Crystal	Case	Method	Remark	Result
In-Ga-O in the amorphous phase (In:Ga at. ratio 1:5)	Ga atom (bonded to 5 O; to 4 O without the defect; 3.12 Å from the defect) at an O vacancy (charge +2; the missing O was bonded to 3 Ga; nearest metals Ga at 1.6 Å, Ga at 2.4 Å, Ga at 3.1 Å, In at 3.3 Å and Ga at 3.6 Å)	DFT-r2SCAN	such values missed their lab check; a learned potential made the glass; includes a lasting rearrangement of the glass	gallium-71 quadrupolar coupling C_Q -25.0 MHz; asymmetry parameter η of the electric field gradient tensor 0.53
corundum-type gallia	P atom occupying an O lattice site	DD-RSH-CAM	the host's gap may be too wide; this method missed its lab check	(3+/5+) CTL above the VBM 3.59 eV; (3+/5+) CTL below the CBM 2.30 eV